Crystal	Case	Functional	Remark	Electron SBH at the interface on the tail side of the polarization vector [eV]	Electron SBH at the interface on the head side of the polarization vector [eV]	φBp at the interface where P points from the electrode into the film [eV]	Hole barrier height for polarization directed toward the interface [eV]
a shorted capacitor of polar (Pca21) Hf0.5Zr0.5O2 (001) between Mo(110) electrodes	8 cation planes thick, ordered alloy, bcc Mo strained to fit the film, abrupt single-domain model, polarization counted from cubic fluorite, with 1/2 F added for each outermost cation at its top interface, polarized away from the top interface	HSE06 band edges on the r2SCAN+rVV10 line-up	this method missed its lab check	1.83	1.93	3.93	3.82
(001)-oriented polar orthorhombic Hf₀.₅Zr₀.₅O₂ (space group Pca2_1) between short-circuited (110)-oriented tungsten electrodes	8 cation planes thick, ordered alloy, bcc W strained to fit the film, abrupt single-domain model, polarization counted from cubic fluorite	HSE06 band edges on the r2SCAN+rVV10 line-up	this method missed its lab check	2.06	2.33	3.72	3.44
(111)-oriented polar orthorhombic Hf₀.₅Zr₀.₅O₂ (space group Pca2_1) between short-circuited (0001)-oriented ruthenium electrodes	6 cation planes thick, ordered alloy, at +2% biaxial strain, hcp Ru strained to fit the film, abrupt single-domain model, polarization counted from cubic fluorite	TASK on r2SCAN+rVV10 geometries	the same calculation in HSE06 missed its lab check	2.23	2.42	3.03	2.84
shorted BaTiO₃ FeCAP (P4mm phase, (001) orientation) with RuO₂-terminated SrRuO₃(001) on both sides	17 cation planes thick, ending in BaO, cubic perovskite SrRuO3 strained to fit the film, abrupt single-domain model, with Ca in place of all the outermost cations at its top interface, polarized away from the top interface	RPBE on r2SCAN+rVV10 geometries	the same calculation in HSE06 missed its lab check; sensitive to spin; a band edge is near the Fermi level in r2SCAN+rVV10, so carriers may spill into the film	0.86	0.14	1.03	1.75